Simulation summary

The band of the bend of OH bonded to Si (mixed with the Si-O stretch of OH bonded to Si; one mode per cell) at the reacting site after the step H2O(g) → OH* + H* (at the two atoms of one dimer (bare Si and bare Si)) on clean 2×1-reconstructed Si(001) surface (2.4 nm² cell) was studied in r2SCAN+rVV10 (remark: the product may have lower forms), where its share of the named motion in the band equals 48 %.